Calculated properties

reaction Rh(EtCp)(chd)* → Rh(EtCp)* + chd* on Rh(111) precovered with 10.2 H per nm², 1.57 nm² cell, chd: 1,3-cyclohexadiene / harmonic transition-state theory on rev-vdW-DF2 (remark: this method missed its lab check on clean surfaces' barriers; DFT didn't follow the whole path; may be too fast, as any rise to the separated fragments isn't counted) / log10 of the forward rate constant in s⁻¹ (200 °C): -12.0 / log10 of the forward rate constant in s⁻¹ (300 °C): -8.1 / log10 of the forward rate constant in s⁻¹ (400 °C): -5.3 / log10 of the reaction probability per collision from the gas (300 °C, if the layer doesn't block it): -14.5
CH₃OH* → CH₃O* + H* on Ru(0001) already carrying 9.8 × 10¹⁴ CO/cm², cell cross-section 1.02 nm^2 / harmonic transition-state theory on rev-vdW-DF2 (remark: this method missed its lab check on clean surfaces' barriers; the barrier may be too high, as the path starts above the reactants' lowest state) / log10 of the forward rate constant in s⁻¹ (200 °C): 3.5 / log10 of the forward rate constant in s⁻¹ (300 °C): 5.2 / log10 of the forward rate constant in s⁻¹ (400 °C): 6.4 / log10 of the backward rate constant in s⁻¹ (300 °C, per site at unit coverages): 0.9
H loss from adsorbed NH₃ to give NH₂* and H* on the Al/Ni termination of NiAl(110) after preadsorption of 6.4 NH/nm², cell cross-section 0.94 nm^2 / harmonic transition-state theory on rev-vdW-DF2 (remark: this method missed its lab check on clean surfaces' barriers; the surface itself rearranges) / log10 of the forward rate constant in s⁻¹ (200 °C): 4.9 / log10 of the forward rate constant in s⁻¹ (300 °C): 6.3 / log10 of the forward rate constant in s⁻¹ (400 °C): 7.3
reaction Co(tmeda)Cl2* + Si* → Co(tmeda)Cl* + SiCl* on Si-terminated CoSi2(111), tmeda: tetramethylethylenediamine / harmonic transition-state theory on r2SCAN+rVV10//rev-vdW-DF2 (remark: the same calculation in rev-vdW-DF2 missed its lab check on barriers; the barrier may be too low, as DFT didn't follow the whole path; a lower minimum lies just before the saddle) / log10 of the forward rate constant in s⁻¹ (200 °C, per site at unit coverages): 5.9 / log10 of the forward rate constant in s⁻¹ (300 °C, per site at unit coverages): 6.8 / log10 of the forward rate constant in s⁻¹ (400 °C, per site at unit coverages): 7.4
MoSi₂(112) surface reaction SiHCl₃* → SiHCl₂* + Cl* (tetragonal structure, Si-terminated slab, 8.1 at./nm² of preadsorbed Cl), cell cross-section 1.24 nm^2 / harmonic transition-state theory on RPBE//rev-vdW-DF2 (remark: the surface itself rearranges; the layer has a lower arrangement that the search missed; the layer rearranges into a higher form than its reference, and a lower one may exist; may include a further rebuilding of the surface; the reactant is unbound in this method, so this means little) / log10 of the forward rate constant in s⁻¹ (200 °C): -27.6 / log10 of the forward rate constant in s⁻¹ (300 °C): -20.8 / log10 of the forward rate constant in s⁻¹ (400 °C): -15.9
the reaction Ni(iPr-dad)2* → Ni(iPr-dad)* + iPr-dad* on Ni/Si-terminated NiSi(111) precovered with 2.6 H per nm², 1.54 nm² cell, iPr-dad: 1,4-diisopropyl-1,4-diazabutadiene / harmonic transition-state theory on rev-vdW-DF2 (remark: this method missed its lab check on clean surfaces' barriers; the layer rearranges into a higher form than its reference, and a lower one may exist; DFT didn't follow the whole path; the saddle is mainly another motion than the bond's breaking; may be too fast, as any rise to the separated fragments isn't counted) / log10 of the forward rate constant in s⁻¹ (200 °C): 2.0 / log10 of the forward rate constant in s⁻¹ (300 °C): 3.7 / log10 of the forward rate constant in s⁻¹ (400 °C): 5.0
step Ir(1,5-COD)(Cp)* ⟶ Ir(cyclo[CCH₂CH₂CHCHCH₂CH₂CH])(Cp)* + H* on the (211) surface of Ir, cod: 1,5-cyclooctadiene / harmonic transition-state theory on rev-vdW-DF2 (remark: this method missed its lab check on barriers; an adsorbate's ring lies on the surface, and has nearly left its metal; the barrier may be far too high, as the path may not begin at the reactant's lowest pose) / log10 of the forward rate constant in s⁻¹ (200 °C): 3.0 / log10 of the forward rate constant in s⁻¹ (300 °C): 4.7 / log10 of the forward rate constant in s⁻¹ (400 °C): 6.0
reaction Ti(cyclo[CCHCHCHCH])Cl3* → TiCl3* + cyclo[CCHCHCHCH]* on Si/Ti-terminated C54-TiSi2(131) (axes a < b < c) / harmonic transition-state theory on rev-vdW-DF2 (remark: this method missed its lab check on barriers; an adsorbate's ring lies on the surface, and has nearly left its metal; close to its periodic image, so may depend on the cell's size; the saddle has no imaginary mode on a rigid slab; the barrier may be too low, as DFT didn't follow the whole path; the saddle is mainly another motion than the bond's breaking) / log10 of the forward rate constant in s⁻¹ (200 °C): 1.1 / log10 of the forward rate constant in s⁻¹ (300 °C): 3.2 / log10 of the forward rate constant in s⁻¹ (400 °C): 4.6
the reaction Hf(HCl)Cp(NH)Cl* → HfCp(NH)Cl* + HCl* on Hf/N-terminated HfN(100) / harmonic transition-state theory on rev-vdW-DF2 (remark: this method missed its lab check on barriers; only an estimate, as no saddle converged; a reactant or product has no intact minimum) / log10 of the forward rate constant in s⁻¹ (200 °C): 10.9 / log10 of the forward rate constant in s⁻¹ (300 °C): 11.1 / log10 of the forward rate constant in s⁻¹ (400 °C): 11.3
elementary step Al(Me-amd)* → Al* + Me-amd* on the Cu(111) surface, Me-amd: N,N'-dimethylacetamidinate / harmonic transition-state theory on rev-vdW-DF2 (remark: this method missed its lab check on barriers; DFT didn't follow the whole path) / log10 of the forward rate constant in s⁻¹ (200 °C): -4.6 / log10 of the forward rate constant in s⁻¹ (300 °C): -1.8 / log10 of the forward rate constant in s⁻¹ (400 °C): 0.1 / log10 of the backward rate constant in s⁻¹ (300 °C, per site at unit coverages): 11.7
the reaction SiH2Cl* → SiHCl* + H* on Si/Ti-terminated Ti5Si3(0001) / harmonic transition-state theory on optB88-vdW//rev-vdW-DF2 (remark: the same calculation in rev-vdW-DF2 missed its lab check on barriers; the program warned about an electronic state) / log10 of the forward rate constant in s⁻¹ (200 °C): 9.3 / log10 of the forward rate constant in s⁻¹ (300 °C): 10.0 / log10 of the forward rate constant in s⁻¹ (400 °C): 10.4 / log10 of the backward rate constant in s⁻¹ (300 °C, per site at unit coverages): 2.8
reaction ZrCpCl3* → Zr(cyclo[CCHCHCHCH])Cl3* + H* on Si-terminated ZrSi2(021) (axes c < a < b) / harmonic transition-state theory on r2SCAN+rVV10//rev-vdW-DF2 (remark: the same calculation in rev-vdW-DF2 missed its lab check on barriers; the barrier may be too low, as DFT didn't follow the whole path) / log10 of the forward rate constant in s⁻¹ (200 °C): 0.4 / log10 of the forward rate constant in s⁻¹ (300 °C): 2.5 / log10 of the forward rate constant in s⁻¹ (400 °C): 4.1 / log10 of the backward rate constant in s⁻¹ (300 °C, per site at unit coverages): -2.1 / log10 of the reaction probability per collision from the gas (300 °C): -2.7
the reaction AlCl3* → AlCl2* + Cl* on Al-terminated RuAl(100) precovered with 14.9 Al per nm², 1.07 nm² cell / harmonic transition-state theory on optB88-vdW//rev-vdW-DF2 (remark: the same calculation in rev-vdW-DF2 missed its lab check on clean surfaces' barriers; the layer is metastable; may be too fast, as any rise to the separated fragments isn't counted) / log10 of the forward rate constant in s⁻¹ (200 °C): 9.7 / log10 of the forward rate constant in s⁻¹ (300 °C): 10.3 / log10 of the forward rate constant in s⁻¹ (400 °C): 10.7 / log10 of the reaction probability per collision from the gas (300 °C): 0.0
SiH₄* dissociation into SiH₃* and H* on Si-terminated NiSi₂(111) with 7.8 preadsorbed Cl atoms per nm², cell cross-section 1.15 nm^2 / harmonic transition-state theory on optB88-vdW//rev-vdW-DF2 (remark: the same calculation in rev-vdW-DF2 missed its lab check on clean surfaces' barriers; the surface itself rearranges; the layer rearranges into a higher form than its reference, and a lower one may exist) / log10 of the forward rate constant in s⁻¹ (200 °C): -8.6 / log10 of the forward rate constant in s⁻¹ (300 °C): -5.3 / log10 of the forward rate constant in s⁻¹ (400 °C): -2.9 / log10 of the backward rate constant in s⁻¹ (300 °C, per site at unit coverages): 7.0 / log10 of the reaction probability per collision from the gas (300 °C, if the layer doesn't block it): -16.9
MoOCl₃* → MoOCl₂* + Cl* on Mo(110) already carrying 10.7 × 10¹⁴ CO/cm², cell cross-section 1.12 nm^2 / harmonic transition-state theory on RPBE//rev-vdW-DF2 (remark: an adsorbed state may be short-lived; it may split as it lands; the saddle has no imaginary mode on a rigid slab; may be too fast, as any rise to the separated fragments isn't counted; the reactant is unbound in this method, so this means little) / log10 of the forward rate constant in s⁻¹ (200 °C): 12.8 / log10 of the forward rate constant in s⁻¹ (300 °C): 12.8 / log10 of the forward rate constant in s⁻¹ (400 °C): 12.7
reaction Al(N(CH3)2)2(iPr-amd)* → Al(N(CH3)2)(iPr-amd)* + N(CH3)2* on Al-terminated Ni2Al3(10-11), iPr-amd: N,N'-diisopropylacetamidinate / harmonic transition-state theory on optB88-vdW//rev-vdW-DF2 (remark: the same calculation in rev-vdW-DF2 missed its lab check on barriers) / log10 of the forward rate constant in s⁻¹ (200 °C): 9.1 / log10 of the forward rate constant in s⁻¹ (300 °C): 9.8 / log10 of the forward rate constant in s⁻¹ (400 °C): 10.3 / log10 of the backward rate constant in s⁻¹ (300 °C, per site at unit coverages): 2.4 / log10 of the reaction probability per collision from the gas (300 °C): 0.0
the reaction AlCl* → Al* + Cl* on Al/Rh-terminated RhAl(110) precovered with 4.9 AlCl per nm², 1.01 nm² cell / harmonic transition-state theory on r2SCAN+rVV10//rev-vdW-DF2 (remark: the same calculation in rev-vdW-DF2 missed its lab check on clean surfaces' barriers; the barrier may be too high, as the path starts above the reactants' lowest state) / log10 of the forward rate constant in s⁻¹ (200 °C): -7.6 / log10 of the forward rate constant in s⁻¹ (300 °C): -4.1 / log10 of the forward rate constant in s⁻¹ (400 °C): -1.7
SiCl₂F₂_ads → SiClF₂_ads + Cl_ads on silicon-terminated Mo₅Si₃(110) / harmonic transition-state theory on rev-vdW-DF2 (remark: this method missed its lab check on barriers) / log10 of the forward rate constant in s⁻¹ (200 °C): 6.9 / log10 of the forward rate constant in s⁻¹ (300 °C): 7.8 / log10 of the forward rate constant in s⁻¹ (400 °C): 8.4 / log10 of the backward rate constant in s⁻¹ (300 °C, per site at unit coverages): -4.1 / log10 of the reaction probability per collision from the gas (300 °C): -5.7
cleavage of Ta(CH₃)₃Cl₂* into Ta(CH₂)(CH₃)₂Cl₂* + H* on an Al₃Ta(110) slab terminated by Al and pre-covered by 3.6 CH₃CH(CH₂)CH₃ per nm², cell cross-section 1.4 nm^2 / harmonic transition-state theory on optB88-vdW//rev-vdW-DF2 (remark: the same calculation in rev-vdW-DF2 missed its lab check on clean surfaces' barriers; the layer rearranges into a higher form than its reference, and a lower one may exist; may be too fast, as any rise to the separated fragments isn't counted) / log10 of the forward rate constant in s⁻¹ (200 °C): -4.8 / log10 of the forward rate constant in s⁻¹ (300 °C): -2.0 / log10 of the forward rate constant in s⁻¹ (400 °C): 0.0 / log10 of the reaction probability per collision from the gas (300 °C, if the layer doesn't block it): -13.8
CH₃CH(CH₂)OH(ads) → CH₃C(CH₂)OH(ads) + H(ads) on the Pt(111) surface / harmonic transition-state theory on rev-vdW-DF2 (remark: this method missed its lab check on barriers) / log10 of the forward rate constant in s⁻¹ (200 °C): 11.5 / log10 of the forward rate constant in s⁻¹ (300 °C): 11.9 / log10 of the forward rate constant in s⁻¹ (400 °C): 12.1 / log10 of the backward rate constant in s⁻¹ (300 °C, per site at unit coverages): 7.1
HCN* → CN* + H* on η2-CuAl(001) (Al/Cu-terminated, axis convention b < c < a) / harmonic transition-state theory on r2SCAN+rVV10//rev-vdW-DF2 (remark: the same calculation in rev-vdW-DF2 missed its lab check on barriers) / log10 of the forward rate constant in s⁻¹ (200 °C): 7.2 / log10 of the forward rate constant in s⁻¹ (300 °C): 8.2 / log10 of the forward rate constant in s⁻¹ (400 °C): 9.0 / log10 of the backward rate constant in s⁻¹ (300 °C, per site at unit coverages): 5.0 / log10 of the reaction probability per collision from the gas (300 °C): 0.0
reaction Ta(NH2)Cp2* → TaCp2* + NH2* on N-terminated ε-TaN(10-11) / harmonic transition-state theory on RPBE//rev-vdW-DF2 / log10 of the forward rate constant in s⁻¹ (200 °C): 3.0 / log10 of the forward rate constant in s⁻¹ (300 °C): 4.6 / log10 of the forward rate constant in s⁻¹ (400 °C): 5.8 / log10 of the backward rate constant in s⁻¹ (300 °C, per site at unit coverages): -3.1
reaction Al(C2H5)3* → Al(C2H5)2* + C2H5* on Al-terminated θ-CuAl2(001) precovered with 3.3 (Cp) per nm², cell cross-section 1.83 nm^2 / harmonic transition-state theory on r2SCAN+rVV10//rev-vdW-DF2 (remark: the same calculation in rev-vdW-DF2 missed its lab check on clean surfaces' barriers; the surface itself rearranges; the layer rearranges into a higher form than its reference, and a lower one may exist; the search may have missed a lower arrangement of the layer; the barrier may be far too high, as the top wasn't joined to the reactant; getting through the layer probably has a higher barrier; no saddle, as the path falls straight to the products; may be too fast, as any rise to the separated fragments isn't counted) / log10 of the forward rate constant in s⁻¹ (200 °C): -6.7 / log10 of the forward rate constant in s⁻¹ (300 °C): -3.6 / log10 of the forward rate constant in s⁻¹ (400 °C): -1.5 / log10 of the reaction probability per collision from the gas (300 °C, if the layer doesn't block it): -12.9
reaction CO* → C* + O* on Si-terminated tetragonal WSi2(112) precovered with 14.5 Si per nm², cell cross-section 1.24 nm^2 / harmonic transition-state theory on r2SCAN+rVV10//rev-vdW-DF2 (remark: the same calculation in rev-vdW-DF2 missed its lab check on clean surfaces' barriers; the surface itself rearranges; the search may have missed a lower arrangement of the layer) / log10 of the forward rate constant in s⁻¹ (200 °C): 9.3 / log10 of the forward rate constant in s⁻¹ (300 °C): 9.9 / log10 of the forward rate constant in s⁻¹ (400 °C): 10.4 / log10 of the reaction probability per collision from the gas (300 °C): 0.0
the reaction Pt(CH3)2(CO)2* → Pt(CH3)(CO)2* + CH3* on Si-terminated PtSi(011) (axes b < a < c) precovered with 5.7 Cl per nm², 1.58 nm² cell / harmonic transition-state theory on rev-vdW-DF2 (remark: this method missed its lab check on clean surfaces' barriers; the surface itself rearranges; may be too fast, as any rise to the separated fragments isn't counted) / log10 of the forward rate constant in s⁻¹ (200 °C): -7.7 / log10 of the forward rate constant in s⁻¹ (300 °C): -4.4 / log10 of the forward rate constant in s⁻¹ (400 °C): -2.0
reaction HMe-amd* → Me-amd* + H* on Co(0001), HMe-amd: N,N'-dimethylacetamidine, Me-amd: N,N'-dimethylacetamidinate / harmonic transition-state theory on rev-vdW-DF2 (remark: this method missed its lab check on barriers) / log10 of the forward rate constant in s⁻¹ (200 °C): 10.0 / log10 of the forward rate constant in s⁻¹ (300 °C): 10.7 / log10 of the forward rate constant in s⁻¹ (400 °C): 11.2 / log10 of the backward rate constant in s⁻¹ (300 °C, per site at unit coverages): 5.2 / log10 of the reaction probability per collision from the gas (300 °C): 0.0